Calculated properties

HSE06 gives an Al-vacancy complex (V_C–Al_C) in C (carbon) [Fd3̄m] (charge -2, spin 1/2, about C2h symmetry, nucleus: C with 3 C at 1.50 to 1.52 Å and 1 Al at 2.02 Å, with the most spin, mean of 4 alike) a ¹³C isotropic hyperfine parameter a_iso of 80.2 MHz, a ¹³C anisotropic hyperfine parameter b (A∥ = a + 2b) of 21.0 MHz, a N↑ − N↓ in the atom's Voronoi cell of 0.183 electrons, a s-orbital spin population in the atom's PAW sphere of 0.014 electrons and a Np↑ − Np↓ in the atom's PAW sphere of 0.115 electrons. PBEsol on HSE06 geometries predicts that Ca incorporated on the Si sublattice (Ca_Si) in 4H-silicon carbide (4H polytype, charge 0, spin 1, on the quasi-cubic site of Si, about Cs symmetry, nucleus: C with 3 Si at 1.81 to 1.82 Å and 1 Ca at 2.23 Å, 3.72 Å from the atom with the most spin) has a ¹³C isotropic hyperfine parameter a_iso of 7.35 MHz, a ¹³C anisotropic hyperfine parameter b (A∥ = a + 2b) of 11.1 MHz and a N↑ − N↓ in the atom's Voronoi cell of 0.232 electrons.